Simulation summary

compound, system, functional, remark, "O 1s binding energy shift in the initial-state approximation, relative to the O mean in the pristine film [eV]", initial-state chemical shift of the O 1s XPS binding energy from the same atom's defect-free value [eV]
a-InGaZnO4 obtained at a quenching rate of 270 K ps⁻¹, "O atom (bonded to 1 In and 2 Ga; to 3 Ga without the defect; 3.60 Å from the defect) at interstitial H (charge -1; as a hydroxyl; nearest metals Ga at 2.5 Å, Zn at 2.6 Å, Ga at 2.6 Å, In at 2.8 Å and Ga at 3.0 Å)", r2SCAN, "not checked against measurements; a learned potential made the glass; metals trap two of the electrons, and in HSE06 such forms are almost never as stable as charge +1; includes a lasting rearrangement of the glass; without the cell's charged background, about 0.2 eV higher per unit of positive charge; with the core hole its sign may differ", 0.39, 0.24
amorphous In-Ga-Zn oxide (In:Ga:Zn = 1:2:1), "O atom (bonded to 2 In and 2 Zn; 3.59 Å from the defect) at interstitial H (charge -1; as H on metal; nearest metals Zn at 1.8 Å, In at 1.9 Å, Zn at 2.8 Å, Ga at 3.0 Å and Zn at 3.2 Å)", r2SCAN, "not checked against measurements; a learned potential made the glass; usually not the lowest form at this charge; includes a lasting rearrangement of the glass; without the cell's charged background, about 0.2 eV higher per unit of positive charge; with the core hole its sign may differ", -0.04, -0.10